clean (0001) surface of ruthenium, band of the rock of CH3 bonded to C (mixed with the skeletal bend at N bonded to two C and Ru; the 5th highest in wavenumber of 5 such; one mode per cell) at the reacting site after the step SiH3(NiPr2) → SiH3* + NiPr2*, cell covering 1.0 square nanometres
functional: r2SCAN+rVV10
remark: not checked against measurements; the product may have lower forms
per-cell infrared absorption intensity for light polarized normal to the surface: 0.0 km/mol

otherwise H-covered Si(110), band of the bend of SiH bonded to three Si (8 modes per cell) at the reacting site after the step BCl3(g) → BCl2* + Cl* (at two bonded surface atoms (bare Si and bare Si)), 1.3 nm² cell
functional: PBEsol
remark: not checked against measurements; the product may have lower forms
per-cell infrared absorption intensity for light polarized normal to the surface: 3.9 km/mol

α-cristobalite SiO₂(101) surface with 4.9 single silanol groups per nm², band of the symmetric C-H stretch of CH2 bonded to C and O (the lower in wavenumber of 2 such; one mode per cell) at the reacting site after the step O-HfCl3* + glycol → O-HfCl2(OCH2CH2OH)* + HCl (earlier: HfCl4 binds at O-H and loses Cl as HCl), cell covering 1.6 square nanometres
functional: rev-vdW-DF2
remark: not checked against measurements; the product may have lower forms
per-cell infrared absorption intensity for light polarized normal to the surface: 0.0 km/mol

α-Al₂O₃(0001) (hydroxylated, bridging OH: 15.3 nm⁻²), band of the O-H stretch of weakly hydrogen-bonded OH bonded to two Al (one mode per cell) at the reacting site after the step O-MoCl4* + H2O → O-MoCl3(OH)* + HCl (earlier: MoCl5 binds at O-H and loses Cl as HCl), cell covering 1.4 square nanometres
functional: PBEsol
remark: not checked against measurements; the product may have lower forms
per-cell infrared absorption intensity for light polarized normal to the surface: 64 km/mol